When a (11-20)-oriented surface of ordered CdS0.2Se0.4Te0.4 (space group R3m, no. 160) (slab thickness = 8.9 Å) is calculated with DFT (PBE), the surface energy is 0.2 J/m2.
When a (010)-oriented surface of Li3AlGa2S3Se3 (space group Cm, no. 8) (slab thickness = 11.0 Å) is calculated with DFT (PBEsol), the surface energy is 0.3 J/m2.
We ran DFT (PBE) on a (11-20)-oriented surface of ordered InAs0.5Sb0.5 (space group R-3m, no. 166) (slab thickness = 4.1 Å) and found that its surface energy is 0.3 J/m2.
We ran DFT (r2SCAN) on a (100)-oriented surface of Ta5MoC6 (space group C2/m, no. 12) (slab thickness = 9.4 Å) (remark: doubtful: it includes the strain energy of another functional's geometry) and found that its surface energy is 3.2 J/m2.